Cd3Al2SnO8 (space group Cm) | DFT-PBE | mean distance from Al to its 5 nearest neighbours 1.921 Å
Ag2Co2AlGaO6 (space group Pmm2) | DFT-PBE (remark: not the ground state) | mean distance from Al to its 5 nearest neighbours 1.878 Å